Relaxed structures from a DFT study of these cases:
- the reaction Ga(dmae)2* + F* + Hdmae(g) → Ga(dmae)3* + HF(g) (dmae = 2-dimethylaminoethoxide) at a top Ga atom (originally bonded to 5 F) on GaF3(01-12) at its fivefold site
- the reaction Ga(dmae)3* → Ga vacancy + Ga(dmae)3(g) (dmae = 2-dimethylaminoethoxide) at a top Ga atom (originally bonded to 5 F) on GaF3(01-12) at its fivefold site
- the reaction Ga* + 3 F* → Ga vacancy + GaF3(g) at a top Ga atom (originally bonded to 5 F) on GaF3(01-12) at its fivefold site
- the reaction Ga* + 3 F* + 3 Hdmae(g) → Ga vacancy + Ga(dmae)3(g) + 3 HF(g) (dmae = 2-dimethylaminoethoxide) at a top Ga atom (originally bonded to 5 F) on GaF3(01-12) at its fivefold site
- the vacancy left by removing a top Ga atom (originally bonded to 5 F) and 3 F on GaF3(01-12) at its fivefold site
- the etch reaction GaF3(s) + 3 Hdmae(g) → Ga(dmae)3(g) + 3 HF(g) (dmae = 2-dimethylaminoethoxide) of bulk GaF3 (R-3c)
- a top Ga atom (originally bonded to 5 F) carrying 2 dmae (the surface has 2 F fewer; dmae = 2-dimethylaminoethoxide) on GaF3(01-12) at its fivefold site
- a top Ga atom (originally bonded to 5 F) carrying 3 dmae (the surface has 3 F fewer; dmae = 2-dimethylaminoethoxide) on GaF3(01-12) at its fivefold site

They can include metastable forms and reference structures, such as a clean host or a free molecule. Learned potentials proposed many of the starting structures, and made any amorphous part.

A slab (C12F141Ga48H30N3O3), relaxed in r2SCAN+rVV10 with the first 56 atoms held:
237
Lattice="14.2072 0 0 0.9766 14.1736 0 0 0 30" pbc="T T F"
F 6.819 0.623 6
F 13.922 0.623 6
F 3.511 4.167 6.001
F 10.614 4.166 6
F 7.306 7.71 6
F 14.411 7.71 6
F 3.999 11.253 6
F 11.103 11.253 6
F 2.131 0.551 7.268
F 9.235 0.551 7.268
F 4.355 1.89 7.332
F 11.459 1.89 7.331
F 5.927 4.095 7.269
F 13.031 4.095 7.268
F 1.047 5.433 7.332
F 8.151 5.433 7.331
F 2.62 7.638 7.269
F 9.723 7.638 7.268
F 4.843 8.977 7.332
F 11.947 8.977 7.331
F 6.415 11.182 7.269
F 13.519 11.181 7.269
F 1.536 12.52 7.332
F 8.639 12.52 7.331
Ga 0.254 0.226 7.605
Ga 7.357 0.226 7.605
Ga 4.05 3.77 7.606
Ga 11.153 3.77 7.605
Ga 0.742 7.313 7.606
Ga 7.846 7.313 7.605
Ga 4.538 10.857 7.606
Ga 11.642 10.857 7.605
Ga 3.792 0.278 8.02
Ga 10.896 0.278 8.02
Ga 0.484 3.821 8.02
Ga 7.588 3.821 8.02
Ga 4.28 7.365 8.02
Ga 11.384 7.365 8.02
Ga 0.973 10.908 8.02
Ga 8.076 10.908 8.02
F 7.137 2.047 8.249
F 14.241 2.047 8.249
F 2.252 3.317 8.225
F 9.355 3.317 8.225
F 3.829 5.591 8.25
F 10.933 5.591 8.249
F 6.048 6.86 8.226
F 13.151 6.86 8.225
F 7.626 9.134 8.249
F 14.729 9.134 8.25
F 2.74 10.403 8.226
F 9.844 10.403 8.225
F 4.318 12.678 8.249
F 11.421 12.678 8.249
F 6.536 13.947 8.225
F 13.639 13.947 8.225
F 11.702 3.45 9.449
F 1.306 6.924 9.419
F 4.579 3.45 9.455
F 8.33 7.028 9.498
F 5.007 10.552 9.52
F 12.138 10.564 9.478
F 1.71 14.101 9.504
F 8.861 14.073 9.453
F 3.414 0.876 9.704
F 10.528 0.901 9.701
F 7.21 4.436 9.701
F 14.324 4.437 9.713
F 3.866 7.952 9.715
F 11.111 7.956 9.726
F 7.697 11.497 9.709
F 14.804 11.493 9.702
F 5.76 0.895 10.813
F 8.119 2.251 10.839
F 9.573 4.439 10.809
F 2.466 4.452 10.831
F 12.876 0.915 10.921
F 1 2.225 10.882
F 4.777 5.798 10.88
F 11.975 5.799 10.867
F 6.249 7.962 10.933
F 1.465 9.249 10.944
F 2.943 11.479 10.931
F 10.029 11.526 10.883
F 5.292 12.847 10.919
F 12.375 12.887 10.881
F 8.61 9.311 10.962
Ga 1.013 7.464 11.13
F 13.45 7.98 11.061
Ga 7.555 0.478 11.196
Ga 4.263 3.996 11.204
Ga 11.375 4.03 11.183
Ga 0.464 0.461 11.32
Ga 8.063 7.547 11.304
Ga 4.745 11.092 11.341
Ga 11.829 11.115 11.261
Ga 4.023 0.461 11.466
Ga 11.117 0.494 11.468
Ga 0.727 3.993 11.463
Ga 7.839 4.012 11.458
Ga 11.628 7.547 11.536
Ga 4.497 7.563 11.465
Ga 1.167 11.104 11.45
Ga 8.287 11.116 11.479
F 9.829 7.037 11.745
F 2.234 0.006 11.809
F 9.299 0.079 11.812
F 3.724 2.301 11.816
F 10.822 2.34 11.812
F 6.019 3.592 11.799
F 13.116 3.634 11.842
F 7.513 5.818 11.848
F 11.31 9.37 11.79
F 6.509 10.631 11.821
F 13.578 10.654 11.785
F 15.081 12.91 11.834
F 7.987 12.955 11.822
F 0.457 5.86 11.871
F 2.671 7.183 11.918
F 4.201 9.346 11.888
F 7.183 1.161 12.949
F 10.981 4.713 12.934
F 3.917 4.644 12.973
F 11.495 11.712 13.034
F 0.195 0.994 13.123
F 7.688 8.059 13.123
F 1.646 10.637 13.142
F 4.63 0.152 13.186
F 11.628 0.181 13.209
F 1.309 3.617 13.154
F 8.435 3.681 13.206
F 4.526 11.588 13.159
F 4.95 7.167 13.268
F 12.244 7.203 13.276
F 8.739 10.841 13.252
F 10.108 8.296 13.899
F 2.519 1.147 14.311
F 6.36 4.592 14.315
F 12.267 9.529 14.323
F 13.836 11.836 14.307
F 9.532 1.124 14.42
F 4.97 2.433 14.383
F 11.918 2.496 14.41
F 1.712 5.856 14.428
F 13.387 4.59 14.523
F 8.744 6.019 14.483
F 1.968 12.977 14.494
F 9.086 13.137 14.487
Ga 7.735 0.768 14.642
Ga 4.562 4.196 14.615
Ga 11.571 4.285 14.592
F 5.391 9.446 14.633
F 6.681 11.696 14.743
Ga 8.535 7.847 14.824
Ga 12.085 11.357 14.793
Ga 0.765 0.673 14.938
Ga 1.329 11.266 14.94
Ga 4.22 0.725 15.005
Ga 11.348 0.74 15.046
Ga 1.108 4.275 14.988
Ga 8.115 4.27 15.045
H 13.822 6.624 15.044
Ga 5.028 7.645 15.057
Ga 11.588 7.916 15.059
F 3.114 10.644 15.09
Ga 4.866 11.27 15.055
Ga 8.521 11.393 15.097
F 14.756 9.546 15.216
F 13.145 0.302 15.347
F 0.482 2.547 15.308
F 11.409 5.978 15.349
F 10.319 10.881 15.298
F 4.581 13.124 15.265
F 11.742 13.128 15.338
F 6.111 0.273 15.356
F 7.605 2.435 15.432
F 2.956 3.713 15.389
F 9.96 3.85 15.391
F 8.081 9.54 15.417
F 4.571 5.806 15.511
F 6.784 7.362 15.559
C 13.973 6.978 16.058
H 0.748 7.437 16.083
F 9.969 7.879 16.185
F 3.741 8.073 16.159
O 12.97 7.988 16.371
O 12.642 10.868 16.546
F 1.285 0.426 16.619
F 4.068 1.32 16.653
F 10.993 1.321 16.672
F 7.692 4.808 16.659
H 2.372 6.312 16.79
O 1.159 11.299 16.827
F 8.381 11.885 16.8
N 0.811 4.868 16.95
H 12.957 5.303 16.976
Ga 14.077 9.658 17.03
H 2.672 12.664 17.043
C 13.896 5.848 17.069
H 6.757 10.301 17.235
N 4.808 11.124 17.165
H 5.422 9.102 17.276
H 3.174 9.778 17.308
H 11.058 11.934 17.358
H 6.252 12.65 17.415
H 13.786 3.235 17.517
H 2.841 4.76 17.515
C 2.06 5.512 17.453
C 2.321 11.763 17.546
C 5.763 10.076 17.612
H 4.575 13.211 17.58
H 1.312 2.962 17.719
C 3.453 10.739 17.729
C 12.032 11.545 17.65
C 0.515 3.698 17.819
C 5.262 12.399 17.794
F 1.123 8.662 17.857
H 12.663 12.387 17.953
H 13.939 6.273 18.077
H 1.864 5.923 18.447
H 11.147 9.759 18.389
H 1.974 12.092 18.528
H 5.795 10.069 18.705
C 11.859 10.512 18.735
H 3.636 10.59 18.8
H 0.444 4.037 18.856
H 12.339 7.903 18.942
H 5.324 12.241 18.875
N 13.156 9.837 18.954
H 14.154 11.65 19.365
C 12.954 8.524 19.591
H 13.924 8.053 19.734
H 11.487 10.951 19.667
C 14.042 10.659 19.8
H 0.81 10.178 19.852
H 12.455 8.652 20.557
H 13.619 10.752 20.806

A slab (C12F141Ga48H30N3O3), relaxed in r2SCAN+rVV10 with the first 56 atoms held:
237
Lattice="14.2072 0 0 0.9766 14.1736 0 0 0 30" pbc="T T F"
F 6.819 0.623 6
F 13.922 0.623 6
F 3.511 4.167 6.001
F 10.614 4.166 6
F 7.306 7.71 6
F 14.411 7.71 6
F 3.999 11.253 6
F 11.103 11.253 6
F 2.131 0.551 7.268
F 9.235 0.551 7.268
F 4.355 1.89 7.332
F 11.459 1.89 7.331
F 5.927 4.095 7.269
F 13.031 4.095 7.268
F 1.047 5.433 7.332
F 8.151 5.433 7.331
F 2.62 7.638 7.269
F 9.723 7.638 7.268
F 4.843 8.977 7.332
F 11.947 8.977 7.331
F 6.415 11.182 7.269
F 13.519 11.181 7.269
F 1.536 12.52 7.332
F 8.639 12.52 7.331
Ga 0.254 0.226 7.605
Ga 7.357 0.226 7.605
Ga 4.05 3.77 7.606
Ga 11.153 3.77 7.605
Ga 0.742 7.313 7.606
Ga 7.846 7.313 7.605
Ga 4.538 10.857 7.606
Ga 11.642 10.857 7.605
Ga 3.792 0.278 8.02
Ga 10.896 0.278 8.02
Ga 0.484 3.821 8.02
Ga 7.588 3.821 8.02
Ga 4.28 7.365 8.02
Ga 11.384 7.365 8.02
Ga 0.973 10.908 8.02
Ga 8.076 10.908 8.02
F 7.137 2.047 8.249
F 14.241 2.047 8.249
F 2.252 3.317 8.225
F 9.355 3.317 8.225
F 3.829 5.591 8.25
F 10.933 5.591 8.249
F 6.048 6.86 8.226
F 13.151 6.86 8.225
F 7.626 9.134 8.249
F 14.729 9.134 8.25
F 2.74 10.403 8.226
F 9.844 10.403 8.225
F 4.318 12.678 8.249
F 11.421 12.678 8.249
F 6.536 13.947 8.225
F 13.639 13.947 8.225
F 11.7 3.446 9.447
F 1.306 6.926 9.421
F 4.577 3.457 9.456
F 8.326 7.029 9.497
F 5.007 10.554 9.519
F 12.145 10.562 9.476
F 1.706 14.099 9.507
F 8.865 14.072 9.45
F 3.405 0.886 9.698
F 10.53 0.898 9.702
F 7.205 4.438 9.699
F 14.323 4.433 9.715
F 3.867 7.954 9.717
F 11.105 7.959 9.721
F 7.697 11.506 9.705
F 14.824 11.47 9.717
F 5.761 0.903 10.796
F 8.117 2.255 10.835
F 9.568 4.437 10.806
F 2.459 4.455 10.832
F 12.878 0.909 10.93
F 0.995 2.218 10.892
F 4.779 5.809 10.886
F 11.967 5.793 10.859
F 6.244 7.969 10.936
F 10.038 11.528 10.886
F 5.294 12.854 10.914
F 12.381 12.884 10.874
F 1.47 9.241 10.974
F 8.609 9.313 10.952
F 2.947 11.48 10.953
Ga 1.011 7.457 11.136
F 13.447 7.974 11.054
Ga 7.555 0.481 11.189
Ga 4.259 4.007 11.204
Ga 11.37 4.024 11.18
Ga 0.464 0.451 11.329
Ga 8.058 7.551 11.304
Ga 4.752 11.099 11.338
Ga 11.841 11.111 11.26
Ga 4.023 0.474 11.449
Ga 11.117 0.487 11.47
Ga 0.723 3.988 11.467
Ga 7.832 4.016 11.456
Ga 11.623 7.543 11.524
Ga 4.493 7.572 11.472
Ga 1.178 11.092 11.485
Ga 8.291 11.12 11.467
F 9.823 7.037 11.739
F 2.239 0.004 11.806
F 9.298 0.077 11.81
F 3.716 2.313 11.806
F 10.82 2.332 11.812
F 6.013 3.6 11.799
F 13.11 3.631 11.839
F 7.508 5.823 11.845
F 11.31 9.368 11.783
F 6.513 10.634 11.813
F 13.586 10.649 11.801
F 15.082 12.899 11.846
F 7.987 12.958 11.815
F 0.452 5.855 11.874
F 2.672 7.176 11.921
F 4.202 9.356 11.892
F 7.186 1.167 12.939
F 10.969 4.697 12.93
F 3.906 4.671 12.969
F 11.538 11.713 13.033
F 0.195 0.958 13.138
F 7.679 8.067 13.124
F 4.645 0.191 13.162
F 11.627 0.166 13.212
F 1.296 3.602 13.158
F 8.419 3.689 13.205
F 1.649 10.635 13.186
F 8.735 10.831 13.234
F 4.551 11.597 13.162
F 4.942 7.217 13.291
F 12.227 7.18 13.259
F 10.093 8.297 13.889
F 2.5 1.171 14.3
F 4.967 2.479 14.341
F 6.346 4.627 14.318
F 12.299 9.5 14.285
F 9.532 1.116 14.425
F 11.897 2.472 14.426
F 1.681 5.837 14.431
F 13.868 11.804 14.424
F 13.366 4.55 14.521
F 8.724 6.027 14.486
F 9.086 13.138 14.474
Ga 7.736 0.772 14.631
Ga 4.546 4.239 14.617
Ga 11.548 4.262 14.591
F 1.956 12.929 14.554
F 5.414 9.497 14.726
F 6.724 11.747 14.741
Ga 8.519 7.855 14.829
Ga 12.1 11.316 14.794
Ga 0.768 0.64 14.957
Ga 4.22 0.793 14.966
Ga 1.087 4.253 14.995
Ga 8.097 4.279 15.046
H 13.749 6.575 15.023
Ga 11.57 7.901 15.028
Ga 1.359 11.208 15.031
Ga 11.344 0.708 15.053
Ga 5.015 7.688 15.084
F 3.165 10.666 15.129
Ga 4.905 11.351 15.053
Ga 8.552 11.382 15.076
F 14.772 9.49 15.245
F 10.331 10.811 15.21
F 4.577 13.201 15.193
F 6.104 0.302 15.341
F 0.485 2.518 15.324
F 11.373 5.963 15.325
F 11.739 13.092 15.328
F 13.143 0.29 15.36
F 7.594 2.442 15.417
F 2.952 3.727 15.39
F 9.937 3.839 15.392
F 8.059 9.549 15.423
F 4.555 5.84 15.523
F 6.768 7.377 15.575
C 13.92 6.938 16.03
H 0.696 7.388 16.031
F 3.686 8.095 16.145
F 9.951 7.884 16.177
O 12.926 7.956 16.348
F 1.297 0.363 16.63
F 4.07 1.401 16.613
O 12.575 10.809 16.572
F 10.971 1.27 16.682
F 7.675 4.808 16.663
H 2.329 6.29 16.799
F 8.536 11.851 16.79
N 0.77 4.845 16.951
H 12.913 5.267 16.965
O 1.195 11.117 16.967
C 13.847 5.82 17.054
Ga 14.011 9.603 17.068
N 4.858 11.455 17.146
H 3.134 12.685 17.082
H 2.789 9.79 17.209
H 6.718 12.492 17.19
H 11.318 12.242 17.392
H 5.274 13.527 17.4
H 13.745 3.208 17.509
H 2.793 4.741 17.534
C 2.012 5.492 17.464
H 4.763 9.358 17.463
H 6.4 10.066 17.469
H 10.803 10.575 17.631
C 2.419 10.715 17.643
C 11.673 11.235 17.607
C 3.475 11.815 17.646
C 5.73 12.57 17.629
H 1.269 2.945 17.739
C 0.468 3.678 17.822
C 5.362 10.209 17.771
F 0.896 8.442 17.917
H 13.886 6.262 18.054
H 1.805 5.908 18.452
H 11.497 8.716 18.478
H 2.137 10.485 18.668
H 3.63 12.161 18.673
H 5.82 12.476 18.715
H 0.381 4.023 18.856
H 5.321 10.31 18.86
C 12.438 11.224 18.901
H 13.195 12.012 18.883
N 13.148 9.937 19.021
C 12.213 8.826 19.29
H 12.785 7.904 19.368
H 11.772 11.387 19.756
H 14.775 10.87 19.964
H 14.721 9.102 20.131
C 14.126 10.011 20.119
H 11.677 9.007 20.228
H 13.602 10.133 21.074

A slab (C12F141Ga48H30N3O3), relaxed in r2SCAN+rVV10 with the first 56 atoms held:
237
Lattice="14.2072 0 0 0.9766 14.1736 0 0 0 30" pbc="T T F"
F 6.819 0.623 6
F 13.922 0.623 6
F 3.511 4.167 6.001
F 10.614 4.166 6
F 7.306 7.71 6
F 14.411 7.71 6
F 3.999 11.253 6
F 11.103 11.253 6
F 2.131 0.551 7.268
F 9.235 0.551 7.268
F 4.355 1.89 7.332
F 11.459 1.89 7.331
F 5.927 4.095 7.269
F 13.031 4.095 7.268
F 1.047 5.433 7.332
F 8.151 5.433 7.331
F 2.62 7.638 7.269
F 9.723 7.638 7.268
F 4.843 8.977 7.332
F 11.947 8.977 7.331
F 6.415 11.182 7.269
F 13.519 11.181 7.269
F 1.536 12.52 7.332
F 8.639 12.52 7.331
Ga 0.254 0.226 7.605
Ga 7.357 0.226 7.605
Ga 4.05 3.77 7.606
Ga 11.153 3.77 7.605
Ga 0.742 7.313 7.606
Ga 7.846 7.313 7.605
Ga 4.538 10.857 7.606
Ga 11.642 10.857 7.605
Ga 3.792 0.278 8.02
Ga 10.896 0.278 8.02
Ga 0.484 3.821 8.02
Ga 7.588 3.821 8.02
Ga 4.28 7.365 8.02
Ga 11.384 7.365 8.02
Ga 0.973 10.908 8.02
Ga 8.076 10.908 8.02
F 7.137 2.047 8.249
F 14.241 2.047 8.249
F 2.252 3.317 8.225
F 9.355 3.317 8.225
F 3.829 5.591 8.25
F 10.933 5.591 8.249
F 6.048 6.86 8.226
F 13.151 6.86 8.225
F 7.626 9.134 8.249
F 14.729 9.134 8.25
F 2.74 10.403 8.226
F 9.844 10.403 8.225
F 4.318 12.678 8.249
F 11.421 12.678 8.249
F 6.536 13.947 8.225
F 13.639 13.947 8.225
F 1.293 6.922 9.423
F 4.58 3.453 9.451
F 11.693 3.459 9.459
F 8.337 7.025 9.486
F 5.014 10.553 9.518
F 12.146 10.561 9.474
F 1.711 14.096 9.503
F 8.867 14.073 9.452
F 3.411 0.887 9.697
F 10.536 0.899 9.705
F 7.208 4.439 9.697
F 14.32 4.422 9.72
F 3.847 7.961 9.708
F 11.107 7.955 9.727
F 7.703 11.499 9.71
F 14.822 11.474 9.714
F 5.77 0.905 10.8
F 8.119 2.256 10.833
F 9.571 4.449 10.832
F 2.456 4.45 10.822
F 12.884 0.906 10.929
F 0.997 2.214 10.906
F 4.769 5.81 10.867
F 11.959 5.804 10.881
F 6.232 7.97 10.889
F 1.462 9.237 10.941
F 2.951 11.47 10.948
F 10.04 11.532 10.877
F 5.305 12.852 10.905
F 12.387 12.887 10.884
F 8.609 9.317 10.955
Ga 1.002 7.457 11.138
F 13.437 7.977 11.101
Ga 7.563 0.482 11.193
Ga 4.254 4.006 11.195
Ga 11.372 4.032 11.202
Ga 0.472 0.44 11.322
Ga 8.042 7.553 11.277
Ga 4.761 11.1 11.335
Ga 11.84 11.115 11.253
Ga 4.031 0.471 11.448
Ga 11.125 0.495 11.475
Ga 0.725 3.987 11.477
Ga 7.829 4.016 11.455
Ga 4.486 7.573 11.451
Ga 11.606 7.552 11.541
Ga 1.18 11.08 11.476
Ga 8.301 11.122 11.482
F 9.307 0.08 11.813
F 3.718 2.31 11.804
F 10.821 2.339 11.819
F 6.008 3.604 11.796
F 7.49 5.827 11.823
F 9.801 7.058 11.758
F 11.302 9.378 11.789
F 6.525 10.639 11.828
F 13.582 10.646 11.79
F 0.889 12.884 11.843
F 7.996 12.959 11.823
F 3.226 14.165 11.795
F 13.11 3.639 11.859
F 0.452 5.856 11.875
F 2.666 7.185 11.921
F 4.212 9.356 11.886
F 3.895 4.679 12.949
F 7.206 1.153 12.951
F 10.998 4.716 12.966
F 11.509 11.716 13.029
F 0.202 0.919 13.129
F 7.611 8.086 13.077
F 4.663 0.181 13.154
F 11.633 0.19 13.22
F 1.283 3.646 13.174
F 8.413 3.661 13.195
F 1.662 10.573 13.165
F 4.549 11.603 13.152
F 4.932 7.205 13.264
F 12.145 7.201 13.303
F 8.787 10.861 13.252
F 10.024 8.388 13.906
F 2.511 1.139 14.276
F 4.971 2.474 14.32
F 6.332 4.63 14.32
F 8.675 6.003 14.341
F 12.289 9.5 14.321
F 13.891 11.767 14.305
F 9.551 1.12 14.449
F 11.927 2.525 14.438
F 1.613 5.84 14.535
F 9.109 13.135 14.544
Ga 7.754 0.773 14.649
Ga 4.539 4.234 14.592
Ga 11.585 4.32 14.636
F 1.951 12.877 14.584
F 13.389 4.665 14.668
F 5.408 9.488 14.676
F 6.734 11.74 14.738
Ga 8.415 7.823 14.766
Ga 12.116 11.35 14.767
Ga 0.787 0.596 14.94
Ga 4.231 0.787 14.954
Ga 8.106 4.291 15.019
Ga 4.979 7.687 15.05
Ga 11.451 7.938 15.042
Ga 1.339 11.128 15.001
Ga 4.911 11.341 15.04
Ga 11.372 0.736 15.066
Ga 1.069 4.236 15.064
F 3.167 10.637 15.107
Ga 8.573 11.361 15.11
F 0.485 2.477 15.247
F 14.719 9.381 15.201
F 4.587 13.195 15.185
F 6.112 0.314 15.346
F 2.95 3.713 15.348
F 10.392 10.839 15.339
F 13.16 0.28 15.357
F 7.613 2.455 15.417
F 9.957 3.903 15.398
F 11.455 6.021 15.424
F 8.035 9.545 15.382
F 11.792 13.104 15.353
F 4.49 5.848 15.486
F 6.719 7.343 15.542
H 1.31 7.207 16.066
F 9.694 7.674 16.117
F 3.737 8.135 16.185
F 12.852 10.95 16.436
F 1.317 0.38 16.624
F 4.064 1.419 16.593
F 7.701 4.855 16.628
O 12.353 8.319 16.65
F 11.029 1.349 16.682
F 8.481 11.785 16.83
H 13.541 6.044 16.945
O 1.209 11.011 16.93
H 12.973 3.721 17.038
Ga 14.03 9.518 17.031
N 0.748 4.501 17.109
C 1.241 7.043 17.138
N 4.856 11.448 17.133
H 3.101 12.629 17.076
H 2.827 9.72 17.203
H 6.675 12.555 17.163
H 5.195 13.534 17.399
H 14.22 2.54 17.469
C 14.496 5.889 17.451
H 2.249 6.807 17.488
H 4.84 9.35 17.461
H 6.449 10.121 17.466
C 13.897 3.569 17.593
H 2.799 4.812 17.574
C 2.432 10.64 17.624
C 3.463 11.763 17.634
C 5.691 12.594 17.615
H 2.256 3.127 17.664
O 0.79 8.188 17.829
H 10.692 8.773 17.806
C 5.405 10.224 17.765
C 1.982 4.161 17.87
C 11.587 8.154 17.865
H 11.263 7.115 17.96
H 11.291 10.803 18.225
H 14.311 5.894 18.533
H 13.706 3.776 18.649
H 2.135 10.417 18.647
H 3.608 12.106 18.664
H 5.8 12.493 18.698
H 12.568 11.888 18.757
H 1.779 4.288 18.938
N 13.068 9.847 18.899
H 5.359 10.329 18.854
C 12.073 10.943 18.964
C 12.41 8.529 19.079
H 13.204 7.806 19.248
H 14.521 11.025 19.849
H 14.803 9.264 19.926
H 11.75 8.559 19.955
C 14.053 10.05 19.979
H 11.633 10.965 19.966
H 13.55 10.026 20.951
